Calculated properties

| Crystal | Symmetry | Method | Result | experiment |
|---|---|---|---|---|
| Hf1 Si1 Te4 | Cmc21 | a calculation of effective masses (r2SCAN on HSE06+D3's structure, without spin-orbit coupling) | average hole effective mass 0.60 m₀; electron density-of-states effective mass 0.85 m₀; electron effective mass in the lightest direction 0.35 m₀; heaviest principal electron mass 0.68 m₀; energy separation to the next conduction band at the CBM 0.25 eV; hole density-of-states effective mass 0.74 m₀ | - |
| K2 Lu1 S4 Sc1 | R-3m | a calculation of effective masses (r2SCAN on HSE06's structure, without spin-orbit coupling) | average hole effective mass 0.86 m₀; electron density-of-states effective mass 2.56 m₀; electron effective mass in the lightest direction 0.76 m₀; heaviest principal electron mass 3.11 m₀; energy separation to the next conduction band at the CBM 0.59 eV; hole density-of-states effective mass 1.76 m₀ | - |
| Mn2 S4 Sn1 | Cmmm | r2SCAN+rVV10, averaged at 300 K | average hole effective mass 0.66 m₀ | - |
| Sb2 Te3 | P-3m1 | r2SCAN, averaged at 300 K | average hole effective mass 0.14 m₀ | Sb2 Te3 (R-3m): hole mass = 0.34 m_e (lower valence band, pocket principal axis m2) |
| Ca1 I2 In2 Te3 | P3m1 | r2SCAN+rVV10, averaged at 300 K | average hole effective mass 0.65 m₀ | - |
| alpha-SnS | Pnma | a calculation of effective masses (r2SCAN on HSE06's structure, without spin-orbit coupling) | average hole effective mass 0.54 m₀; electron density-of-states effective mass 0.46 m₀; electron effective mass in the lightest direction 0.20 m₀; heaviest principal electron mass 0.51 m₀; energy separation to the next conduction band at the CBM 0.93 eV; hole density-of-states effective mass 1.20 m₀ | hole mass = 0.95 m_e (orthorhombic, density-of-states), electron mass = 0.45 m_e (orthorhombic, density-of-states) |
| As1 Li1 Mn1 | P4/nmm | r2SCAN+rVV10, averaged at 300 K | average hole effective mass 0.94 m₀ | - |
| cubic double perovskite Ba2ScTaO6 | - | a calculation of effective masses (r2SCAN on HSE06's structure, without spin-orbit coupling) | average hole effective mass 2.09 m₀; electron density-of-states effective mass 2.14 m₀; electron effective mass in the lightest direction 0.66 m₀; heaviest principal electron mass 0.66 m₀; energy separation to the next conduction band at the CBM 0.00 eV; hole density-of-states effective mass 6.98 m₀ | - |
| SrSnS2 | Fd-3m | r2SCAN, averaged at 300 K | average hole effective mass 0.71 m₀ | - |
| Pb1 S2 | I4/mcm | r2SCAN, averaged at 300 K | average hole effective mass 0.21 m₀ | - |
| Bi1 Li3 S3 | Pmn21 | r2SCAN+rVV10, averaged at 300 K | average hole effective mass 0.47 m₀ | - |
| Br1 I1 Tl2 | P4/mmm | r2SCAN+rVV10, averaged at 300 K | average hole effective mass 0.53 m₀ | - |